RuAg (space group P3m1) (on the lattice of RuIr) was studied in r²SCAN, where its mean distance to the nearest neighbour equals 2.627 Å and its mean distance from the Ag site to its 12 nearest neighbours equals 2.718 Å.
Within HSE, orthorhombic BeCd₃SeTe₃ (space group Pmm2) (on the lattice of Hg3BeSeTe3) is found to have a mean distance to the nearest neighbour of 2.564 Å and a mean distance from the Cd site to its 4 nearest neighbours of 2.772 Å.
Ca2Sn3O8 (space group C2/m) (+2% uniaxial strain along [010], other dimensions held) was studied in r²SCAN, where its mean distance to the nearest neighbour equals 2.105 Å, its shortest distance from Sn to its first shell of neighbours equals 2.052 Å and its longest distance from Sn to its first shell of neighbours equals 2.186 Å.
Within r²SCAN, tetragonal RhReZr₂ (space group P4/mmm) (on the lattice of Zr2FeRh) is found to have a mean distance to the nearest neighbour of 2.800 Å and a mean distance from the Re site to its 8 nearest neighbours of 2.793 Å.
tetragonal ScSi₂ (space group I4₁/amd) (on the lattice of YSi2) was studied in GGA-PBEsol, where its mean distance to the nearest neighbour equals 2.569 Å and its mean distance from the Sc site to its 12 nearest neighbours equals 3.060 Å.
Ti4CdC2P (space group P-6m2) (on the lattice of Ti4InC2P) was studied in r²SCAN, where its mean distance to the nearest neighbour equals 2.297 Å and its mean distance from the Cd site to its 12 nearest neighbours equals 3.097 Å.
tetragonal ZnPt₃ (space group I4/mmm) (on the lattice of Ir3Zn) was studied in r²SCAN, where its mean distance to the nearest neighbour equals 2.698 Å and its mean distance from the Pt site to its 12 nearest neighbours equals 2.704 Å.
cubic SnPd₂Cu (space group Fm-3m) (on the lattice of HfPd2Sn) was studied in r²SCAN, where its mean distance to the nearest neighbour equals 2.840 Å and its mean distance from the Cu site to its 8 nearest neighbours equals 2.840 Å.